| compound | space group | functional | remark | result |
|---|---|---|---|---|
| Ba₂MgCdZn₂Se₆ | C2/m | GGA-PBEsol | - | mean atomic volume 24.9 Å³ per atom |
| HfRuI₆ | P3̄1m | HLE16 | doubtful | direction-averaged optical dielectric constant 4.908; polarization-averaged long-wavelength refractive index 2.215 |